Calculated properties

r2SCAN gives hexagonal Zr2NiSbP (P6_3/mmc) (+1.2% equibiaxial strain in (0001)) a volume of 18.6 Å³ per atom.